First-principles data

Compound & Case & Functional & Remark & Result \\
\hline
NH2/NH-terminated amorphous Si3N4 (4.3 NH2/nm², 4.3 NH/nm²) & SiH3Cl adsorbed, cell footprint 1.16 nm² & transition-state theory on optB88-vdW//r2SCAN+rVV10 & not checked against measurements; one patch of a glass that a learned potential made; the slab has a lower form & Arrhenius Ea for molecular desorption at 250 °C 0.75 eV; log10 of the first-order rate constant for molecular desorption in s⁻¹ at 150 °C 8.0; log10 of the first-order rate constant for molecular desorption in s⁻¹ at 250 °C 9.7; log10 of the first-order rate constant for molecular desorption in s⁻¹ at 350 °C 10.9; log10 of the first-order rate constant for molecular desorption in s⁻¹ at 450 °C 11.7 \\
reaction TiF* + H* → Ti* + HF* on Al-terminated γ-TiAl(110) & - & harmonic transition-state theory on RPBE//rev-vdW-DF2 & may include the slab's own magnetism; the saddle is only one stage's, and another may be higher; DFT didn't follow the whole path & log10(kf/s⁻¹) at 200 °C, per site at unit coverages -12.6; log10(kf/s⁻¹) at 300 °C, per site at unit coverages -8.1; log10(kf/s⁻¹) at 400 °C, per site at unit coverages -4.9 \\
surface-bound CH3C(CH3)NH on (10-11)-oriented hexagonal MoSi2 with silicon termination & - & RPBE//rev-vdW-DF2 & the same calculation in rev-vdW-DF2 missed its lab check & adsorption energy ΔE_ads (exothermic negative) -0.69 eV; ΔE_form with CH4, NH3 and H2 gases as the energy reference 2.79 eV \\
dissociative (e,2e) reaction of gas-phase ScOCl leading to neutral ScO and the Cl⁺ ion & - & r2SCAN-D4//ωB97X-D3(BJ) & not checked against measurements & thermodynamic threshold energy at 0 K 17.87 eV \\